When orthorhombic YNiPt [Imma, no. 74] is calculated with DFT-r2SCAN, the unscreened plasma energy of the conduction electrons is 3.26 eV, the lowest bare plasma energy over all polarisations is 3.20 eV, the lowest plasmon excitation energy is 11.63 eV, the −ε1/ε2 at 633 nm is 0.04, the solar absorptivity of the opaque material is 38 % and the visible transmittance T_vis at a film thickness of 10 nm is 17 %.